First-principles data

[r2SCAN + SOC] monoclinic Cd3(TeO3)2Cl2 (C2/m, #12): valence spin splitting = 0.00 meV, valence spin splitting coefficient α = 0.00 eV Å, conduction spin splitting = 0.00 meV, conduction spin splitting coefficient α = 0.00 eV Å
[r2SCAN + SOC] monoclinic KAgScCl5 (C2/c, #15): valence spin splitting = 0.00 meV, valence spin splitting coefficient α = 0.00 eV Å, conduction spin splitting = 0.00 meV, conduction spin splitting coefficient α = 0.00 eV Å